First-principles data

1. Ca4PdO5 (space group No. 87): r2SCAN+rVV10 bulk modulus K 130 GPa
2. BiB7O12 (space group P1): hybrid DFT (HSE06) calculated band-gap energy 6.28 eV
3. BaAl2C2 (space group No. 139): hybrid DFT (HSE06) calculated lowest direct bandgap 1.67 eV, calculated E_g^SOC 0.88 eV
4. Ni3TeO6 (space group Ia-3): r2SCAN+U G-modulus 81 GPa, Young's modulus 209 GPa
5. silver metasilicate (Ag2SiO3) (space group No. 19): hybrid DFT (HSE06) calculated band-gap energy 2.03 eV
6. NiPdAl2 (space group No. 225): DFT (r2SCAN) bulk modulus K 173 GPa
7. B5CN4 (0 1 1) (space group No. 51): DFT (r2SCAN) γ_surf 2.72 J/m^2
8. Sr2BiTaO6 (space group No. 14): r2SCAN+rVV10 conduction-band density of states effective mass 0.56 m₀, hole density-of-states effective mass 1.02 m₀, closest approach in energy of the next band to the lowest conduction band in the vicinity of the CBM 0.22 eV, electron effective mass in the lightest direction 0.51 m₀, heaviest principal electron mass 0.70 m₀, absolute CBM offset between spin channels 0.00 eV
9. CdZn2Ga4Ge3N10 (space group No. 4): hybrid DFT (HSE06) magnetic moment per atom 0.00 μB per atom
10. MgAlO(BO3) (space group No. 62): hybrid DFT (HSE06) calculated lowest direct bandgap 6.46 eV
11. Heusler Ru2TaAl (space group Fm-3m), (110) surface: DFT (r2SCAN) work function Φ 4.60 eV
12. BAsO3 (space group R3): r2SCAN+rVV10 calculated lowest direct bandgap 5.19 eV
13. PbHg2S2O6F8 (space group P-3), (0001) surface: r2SCAN+rVV10 ionization potential (semilocal DFT) 8.27 eV, χ (semilocal DFT) 6.17 eV
14. LiCaAlN2 (space group No. 14): DFT (r2SCAN) volume 11.3 Å3/atom
15. Y4CuAu3Si4 (space group No. 194): DFT (r2SCAN) mass density 7.69 g cm⁻³, signed distance to the hull of all other phases (positive above) 2 meV/atom, atomisation energy per atom 4.98 eV/atom, density of states at the Fermi energy 0.43 per eV per atom
16. HfOSe (space group No. 129): r2SCAN+rVV10 volume 14.6 Å3/atom